Computed values

When an adlayer of SiH on Rh(211) (1.07 nm² cell) is calculated with rev-vdW-DF2 (remark: at best metastable in rev-vdW-DF2), the integral formation energy per adsorbate at 16.9 nm⁻², SiH$_4$(g)/H$_2$(g) references is -1.19 eV.
We ran HSE06 hybrid DFT on Sn on S's site in 3R-MoS2 (R3m) (on the 3a site with 3 Mo neighbours at a mean 2.40 Å) and found that its upper limit of the stable charge-state range is 0.00 e and its lower limit of the stable charge states is -2 e.
We ran RPBE ΔSCF on r²SCAN+rVV10 geometries on a Si atom (in ISi; bonded to I, and to O and Ru of the surface) of reacted SiI4 (split into ISi (on O and Ru) and 3 × I (on Ru)) on Ru(0001)-p(2×2)-O (θ = 1/4, hcp sites) (0.99 nm⁻² coverage) (remark: not checked against measurements; other products may be lower) and found that its Si 2p3/2 chemical shift from silicon bonded to 4 I in the free SiI$_4$ molecule, vacuum-referenced by adding the adsorbate-free surface's work function is -3.27 eV.
When the Σ3 (110) twist grain boundary in fcc Al is calculated with RPBE (remark: the same calculation in r2SCAN missed its lab check), the excess energy of the grain boundary per unit area is 0.462 J m⁻².